* Mn₃FeB₃C (No. 6), +2.4% biaxial strain in the (001) plane: PBEsol unit cell dimension a 4.091 Å, cell parameter along the b axis 2.955 Å, lattice constant c 5.301 Å, density ρ 6.870 g cm⁻³, average nearest-neighbor distance ⟨d_NN⟩ 1.939 Å, shortest B–neighbor distance in the first coordination shell 1.755 Å
* Mg6Se5S (P-62m): PBEsol electron band mass 0.25 m_e
* PbGe₃Se₂Te₂ (No. 42): HISS electron band mass 0.24 m_e
* AuAg₂Sn₂ (No. 51): LDA DOS within ~0.2 eV of E_F 0.364 states/eV per atom
* MgHf2Ni9 (P4/mmm), +2.4% biaxial strain in the (001) plane, other dimensions held: BEEF-vdW DOS within ~0.4 eV of E_F 0.857 states/eV per atom, spin polarization near the Fermi level -20.17 %, maximum local spin moment 0.354 μB
* Mg₅ZrTa₃ (No. 15): MS-B86bl (remark: doubtful: it includes the strain energy of another functional's geometry) ΔE_f 0.16 eV atom⁻¹
* B1 yttrium monosulphide: r²SCAN (remark: without LO-TO splitting) highest Γ-point phonon frequency 291 1/cm
* Co₃Mo₂Al (No. 123): MACE-MPA-0 (machine-learned potential) isotropic shear modulus μ (Hill approximation) 115.3 GPa, Hill Young's modulus E_H 299.8 GPa, second-order elastic constant C11 394.7 GPa, second-order elastic constant C12 143.0 GPa, second-order elastic constant C13 200.4 GPa, second-order elastic constant C33 373.1 GPa
* Sn₃Ge₅S₈ (No. 8), Cm order with 25% unlike pairs: SOGGA (remark: doubtful: it includes the strain energy of another functional's geometry) ΔE_f -0.34 eV atom⁻¹
* Y₂AsBi (No. 123), on the lattice of Y2AsSb: MS-B86bl DOS within ~0.2 eV of E_F 0.104 states/eV per atom
* Ge₅SSe₃Te (No. 160), R3m order with 7% unlike pairs: SevenNet-l3i5 (machine-learned potential) total energy with respect to the R3m configuration with 29% unlike-atom pairs -0.420 meV atom⁻¹
* Ru₄CuNi (No. 156): r²SCAN ΔE_f 0.16 eV atom⁻¹
* anatase titania (No. 141), -2% biaxial strain in the (001) plane: PBEsol energy difference ΔE with respect to the unstrained lattice 7.933 meV atom⁻¹, average in-plane normal stress (+ tensile, − compressive) -5.395 GPa
* GdScCu₄ (No. 11): HSE06 calculated band-gap energy 0.00 eV
* SnMoS2Te2 (P-6m2): HSE06 (remark: doubtful: it includes the strain energy of another functional's geometry) ΔE_f -0.19 eV atom⁻¹
* Cd₃Zn₂Te₅ (No. 8): PBEsol ΔE_f -0.38 eV atom⁻¹